First-principles data

We ran HSE06 on a neutral Ba self-interstitial in trigonal BaSrPd₂Ga₂ [P3̄m1] (24-atom cell) and found that its near-Fermi-level density of states (DOS, window half-width ≈ 0.4 eV) is 0.519 states/eV per atom.
We ran r²SCAN-L on a neutral Ti vacancy (11-fold site) in trigonal Ti₂Si [P31m] (27-atom cell) and found that its near-Fermi-level density of states (DOS, window half-width ≈ 0.4 eV) is 0.867 states/eV per atom.
When Hf-site Ta in hexagonal HfZrN₂ [P6̄m2] (8.33% Ta) is calculated with MVS, the near-Fermi-level density of states (DOS, window half-width ≈ 0.4 eV) is 0.253 states/eV per atom.
When C15 PuRu₂ is calculated with LDA, the near-Fermi-level density of states (DOS, window half-width ≈ 0.4 eV) is 2.280 states/eV per atom, the spin polarisation of the electronic states near the Fermi level is 59.42 % and the maximum spin magnetic moment on a single atom is 4.498 μ_B.
We ran PBEsol on rhombohedral Cu₂Ni₃Ge₂ [R3̄m] and found that its near-Fermi-level density of states (DOS, window half-width ≈ 0.4 eV) is 0.468 states/eV per atom.
We ran vdW-DF3-opt2 on Zr4Co3NiBi4 [P-43m] and found that its near-Fermi-level density of states (DOS, window half-width ≈ 0.4 eV) is 0.375 states/eV per atom and its enthalpy of mixing ΔH_mix from the F4̄3m end members ZrNiBi and ZrCoBi is 0.791 meV/atom.
When a neutral In interstitial in Au9AgIn2 [P4/mmm] (24-atom cell) is calculated with LDA, the near-Fermi-level density of states (DOS, window half-width ≈ 0.4 eV) is 0.314 states/eV per atom.
We ran HSE06 on a neutral Cd vacancy in CdSn2Te3 [I4/mmm] (30-atom cell) and found that its near-Fermi-level density of states (DOS, window half-width ≈ 0.4 eV) is 0.243 states/eV per atom.
When rhombohedral Ta₁₆Ru₂C₉ [R3m] (far pair) is calculated with PBEsol, the near-Fermi-level density of states (DOS, window half-width ≈ 0.4 eV) is 0.407 states/eV per atom and the defect pairing energy (negative when pairing is favourable) is 0.076 eV.
We ran HSE06 on Mn-site Ru in Heusler MnCo₂Si [Fm3̄m] (1 in 8) and found that its near-Fermi-level density of states (DOS, window half-width ≈ 0.4 eV) is 0.219 states/eV per atom, its spin polarisation of the electronic states near the Fermi level is 48.64 %, its net spin magnetic moment per cell is 41 μ_B and its maximum spin magnetic moment on a single atom is 3.516 μ_B.
We ran PBEsol+SOC on a neutral U vacancy in cubic UV₂ [Fd3̄m] (24-atom cell) (remark: doubtful: the average over energy may be far from the value at the Fermi level itself, and can even change the other way) and found that its near-Fermi-level density of states (DOS, window half-width ≈ 0.4 eV) is 1.948 states/eV per atom.
We ran optPBE-vdW on MgLa2Y [C2/m] and found that its near-Fermi-level density of states (DOS, window half-width ≈ 0.4 eV) is 1.316 states/eV per atom.
When orthorhombic CuInCrS₄ [Imma] is calculated with rVV10, the near-Fermi-level density of states (DOS, window half-width ≈ 0.4 eV) is 0.562 states/eV per atom, the spin polarisation of the electronic states near the Fermi level is 52.37 % and the maximum spin magnetic moment on a single atom is 2.534 μ_B.
When a neutral Se-on-Sb antisite defect (next to 1 S) in triclinic Sb₆S₂Se₂Te₅ [P1̄] (30-atom cell) is calculated with HSE06+D3(BJ), the near-Fermi-level density of states (DOS, window half-width ≈ 0.4 eV) is 0.121 states/eV per atom.
We ran HSE12s on Cu-site Co (site 2 of 3) in orthorhombic Ca₂Cu₄AlGe₃ [C222] (1 in 12) (remark: doubtful: the cell isn't fully relaxed) and found that its near-Fermi-level density of states (DOS, window half-width ≈ 0.4 eV) is 0.343 states/eV per atom, its spin polarisation of the electronic states near the Fermi level is -0.47 %, its net spin magnetic moment per cell is 1.994 μ_B and its maximum spin magnetic moment on a single atom is 2.080 μ_B.
We ran HSE03 on a neutral Ta vacancy in TaWCr2 [P4/mmm] (32-atom cell) and found that its near-Fermi-level density of states (DOS, window half-width ≈ 0.4 eV) is 0.587 states/eV per atom.
When orthorhombic Ni₆GaAl₅ [Cmmm] is calculated with optPBE-vdW, the near-Fermi-level density of states (DOS, window half-width ≈ 0.4 eV) is 0.443 states/eV per atom.
We ran HSE12s on Zr3Nb2CN4 [Cm] and found that its near-Fermi-level density of states (DOS, window half-width ≈ 0.4 eV) is 0.298 states/eV per atom.
When a neutral Sc vacancy (13-fold site) in tetragonal MgSc₃Au₂ [P4/mmm] (54-atom cell) is calculated with HSE12s, the near-Fermi-level density of states (DOS, window half-width ≈ 0.4 eV) is 0.554 states/eV per atom.
We ran HSE06 on monoclinic In₅As₂Sb₃ [C2/m] and found that its near-Fermi-level density of states (DOS, window half-width ≈ 0.4 eV) is 0.416 states/eV per atom.
When a neutral Sn vacancy (4-fold site) in rhombohedral Sn₂In₃AuS₈ [R3m] (28-atom cell) is calculated with HSE06, the near-Fermi-level density of states (DOS, window half-width ≈ 0.4 eV) is 0.168 states/eV per atom.
When orthorhombic ScCo₂Zn [Cmcm] is calculated with optB88-vdW, the near-Fermi-level density of states (DOS, window half-width ≈ 0.4 eV) is 0.998 states/eV per atom and the maximum spin magnetic moment on a single atom is 0.000 μ_B.
We ran PBEsol on a neutral Sr interstitial in Sr3LaPd4 [P4/mmm] (32-atom cell) and found that its near-Fermi-level density of states (DOS, window half-width ≈ 0.4 eV) is 0.427 states/eV per atom.
When monoclinic TiBi₄ [C2/c] is calculated with r2SCAN, the near-Fermi-level density of states (DOS, window half-width ≈ 0.4 eV) is 0.609 states/eV per atom.
When a neutral Fe vacancy in tetragonal ScRuFe₂C [P4/mmm] (30-atom cell) is calculated with HSEsol, the near-Fermi-level density of states (DOS, window half-width ≈ 0.4 eV) is 0.407 states/eV per atom, the spin polarisation of the electronic states near the Fermi level is -27.43 %, the net spin magnetic moment per cell is 24.4 μ_B and the maximum spin magnetic moment on a single atom is 2.800 μ_B.
We ran HSE06 on monoclinic La₅Pb₂O₁₂ [C2/m] and found that its near-Fermi-level density of states (DOS, window half-width ≈ 0.4 eV) is 0.676 states/eV per atom.
When Au-site Cd in tetragonal PdAuSn [I4mm] (1 in 9) is calculated with r2SCAN, the near-Fermi-level density of states (DOS, window half-width ≈ 0.4 eV) is 0.363 states/eV per atom.
When a neutral In-on-Ag antisite defect in orthorhombic SrAgIn₂ [Cmcm] (32-atom cell) is calculated with r²SCAN+SOC, the near-Fermi-level density of states (DOS, window half-width ≈ 0.4 eV) is 0.344 states/eV per atom.
When vanadium-site Fe in 1T-vanadium disulfide (11.1% Fe) is calculated with rVV10, the near-Fermi-level density of states (DOS, window half-width ≈ 0.4 eV) is 0.583 states/eV per atom, the spin polarisation of the electronic states near the Fermi level is 12.22 %, the net spin magnetic moment per cell is 2.999 μ_B and the maximum spin magnetic moment on a single atom is 0.502 μ_B.
When a neutral Pt vacancy in cubic MgPtCu₄ [F4̄3m] (24-atom cell) is calculated with LDA, the near-Fermi-level density of states (DOS, window half-width ≈ 0.4 eV) is 0.353 states/eV per atom.
We ran OFR2 on Bi substituting for Si in WSi [P4/nmm] (1 in 16) and found that its near-Fermi-level density of states (DOS, window half-width ≈ 0.4 eV) is 0.300 states/eV per atom.
When Ti-site Ta in tetragonal Mg₂TiIr₅B₂ [P4/mbm] (1 in 4) is calculated with r2SCAN, the near-Fermi-level density of states (DOS, window half-width ≈ 0.4 eV) is 0.184 states/eV per atom.